Computed values

hexagonal ordered CaZnSi0.5Ge0.5 (P-6m2), neutral Zn vacancy (next to 3 Si), cell size N_atoms = 24
functional: PBEsol
density of states within about 0.4 eV of the Fermi energy: 0.305 states/eV per atom

tetragonal In4SbSe3 (I4/mmm), (100) slab, 8.8 Å thick
functional: PBEsol
density of states within about 0.2 eV of the Fermi energy: 0.343 states/eV per atom

monoclinic ordered MoVS1.5Se2.5 (Pm), Nb-for-Mo substitution (next to 4 S and 2 Se), substituted fraction x = 1/4
functional: r2SCAN+rVV10
lattice constant a: 5.709 angstrom
cell parameter along the b axis: 3.281 angstrom
length of lattice vector c: 12.61 angstrom
average distance from the impurity site to the 6 nearest atoms: 2.492 angstrom
relative change in mean atomic volume: 1.978 %

Ba2YS3 (P-3m1), (11-20) surface, 12.5 Å film
functional: r2SCAN
average nearest-neighbor distance: 2.902 angstrom
slab thickness between the outermost nuclei: 10.98 angstrom
smallest interatomic separation: 2.624 angstrom

hexagonal ordered Al0.125Ga0.875B2 (P6/mmm)
functional: PET-OMAD-S (machine-learned potential)
volume per atom: 9.6 Å^3/atom

YAl2In3Te6 (C2/m)
functional: HSE06
density of states within about 0.4 eV of the Fermi energy: 0.160 states/eV per atom

tetragonal Rb2PtH4 (P4_2/mnm), neutral Pt vacancy, 56-atom simulation cell, with respect to the elemental phases
functional: r2SCAN+rVV10
ΔEf: 2.92 eV

Y3NiIn5 (P-62m), (10-10) surface, 6.4 Å film
functional: vdW-DF-cx
remark: doubtful
density of states within about 0.2 eV of the Fermi energy: 0.949 states/eV per atom

rhombohedral K4Au7Ge2 (R-3m), Ga-for-Ge substitution, substituted fraction x = 1/4
functional: LDA
remark: doubtful: it includes the strain energy of another functional's geometry
substitution energy: 0.15 eV

IrCo2Ni, (11-20)-oriented film, thickness t ≈ 8 Å
functional: HISS
remark: doubtful: the run may have ended in a false, metastable or unconverged electronic or spin state
magnetic moment per atom: 1.37 μB per atom

NiAs-type AlP (P63/mmc), neutral H interstitial, 48-atom cell
functional: LDA
density of states within about 0.4 eV of the Fermi energy: 0.131 states/eV per atom

orthorhombic FeNi2 (Cmcm), (001) slab, 7.0 Å thick
functional: EAM (force field)
surface energy per unit area: 1.84 J/m^2

orthorhombic CN (Pnnm), Ga-for-N substitution, substituted fraction x = 1/24
functional: HSE06
calculated largest Eg near the Fermi energy: 4.255 eV
calculated HOMO-LUMO gap: 4.255 eV

orthorhombic ordered Cd0.75Hg0.25O (Pmn2_1), (010) slab, 12.7 Å thick
functional: GAM
VBM depth below vacuum: 5.73 eV

tetragonal BeCd2SeTe2 (I-4m2), (100) slab, 4.2 Å thick
functional: r2SCAN
EA: 3.30 eV

cubic Ni2MnIn (Fm-3m), (110) slab, 8.4 Å thick
functional: AM05
density of states within about 0.2 eV of the Fermi energy: 0.686 states/eV per atom
spin polarization near EF: -17.52 %
largest local spin magnetic moment μ_spin: 3.904 μ_B